At the r²SCAN+rVV10 level, thiospinel CuIr2S4 shows a shear modulus of elasticity of 51 GPa and a Young's modulus of 135 GPa.
At the r²SCAN+rVV10 level, BaZnOTe(21-30) surface [P6_3mc] shows a surface energy γ of 0.55 J/m².
At the r²SCAN+rVV10 level, β-Ca3Al2N4 shows a calculated bandgap of 2.93 eV.
At the an optimally tuned hybrid (PBE-based, with a spin-orbit correction) level, Ga3AlO6 [P-1] shows a calculated energy difference ΔEg between the smallest direct and fundamental band gaps using the optimally tuned (OT) hybrid of 0.02 eV.
According to r2SCAN, La2Cu2Ag [P4/mbm] has a B0 of 60 GPa.
At the r2SCAN level, Cu2HgSnTe4(001) surface [I-42m] (remark: on (001), next to Cu and Te) shows a r2SCAN activation energy for H2 dissociation from the gas phase of 1.697 eV, a r2SCAN dissociative adsorption energy of H2 (adjacent fragments) of 1.61 eV and a r2SCAN TS energy for H2 dissociation relative to the gas-phase molecule and clean surface of 1.70 eV.
At the r²SCAN+rVV10 level, SmCrO4Br [C2/m] shows a ρ of 4.81 g/cm3 and a ΔE vs. competing phases of -7 meV per atom.
According to r2SCAN, Y2Co7 [R-3m] has a magnetic moment of 1.14 μ_B/atom. In experiments on Y2Co7 (phase not stated), the saturation moment per atom is 0.822 μB.
At the HSE06 level, Ba3Mo2O7 [I4/mmm] shows a calculated bandgap of 1.42 eV.
At the HSE06 level, LuBiO3 [R3c] shows a calculated bandgap of 4.42 eV.
According to r²SCAN+U+rVV10, MgMnTi2O6 [R3] has a shear modulus of elasticity of 84 GPa and a Young's modulus of 219 GPa.
According to r2SCAN, ZrNb2C3 [Immm] has a ρ of 7.35 g/cm3, a ΔE vs. competing phases of 17 meV per atom, a cohesive energy of 7.65 eV per atom and a DOS at the Fermi level of 0.30 per eV per atom.